Calculated properties

An O atom (neighbours Ga at 1.87 Å (which has 4 O), Ga at 1.92 Å (5 O), In at 2.09 Å (5 O); 2.91 Å from the defect) at an O vacancy (charge 0; the missing O was bonded to 2 In and 1 Ga; nearest metals In at 1.4 Å, Ga at 1.7 Å, In at 2.2 Å, Ga at 3.7 Å and Ga at 3.7 Å) in amorphous InGaZnO4 was studied in r2SCAN ΔSCF (remark: not checked against measurements; a learned potential made the glass), where its core-level O 1s binding-energy shift (relative to its element's mean in the defect-free film) equals 0.07 eV.